trigonal Fe2O3 (#152) by PBE -> formation energy -1.3 eV atom⁻¹; vs expt.: Fe2O3 (haematite, R-3c): formation enthalpy -824.2 kJ/mol, or -1.708 eV/atom (298.15 K)
monoclinic K2Ta3Cl9 (#12) by G0W0@r2SCAN -> theoretical difference between the direct and fundamental G0W0 band gaps without excitonic effects 0.05 eV
orthorhombic YSBr (#59) by r2SCAN+D4 -> net magnetization 0.0 μ_B/atom
tetragonal LiBO2 (#122) by the RPA on formation and cohesion (on PBEsol's orbitals) -> cohesive energy E_coh from ACFDT-RPA 5.52 eV atom⁻¹, RPA formation energy -2.58 eV atom⁻¹; vs expt.: LiBO2 (P21/c): formation enthalpy -1019.2 kJ/mol, or -2.6409 eV/atom (298.15 K)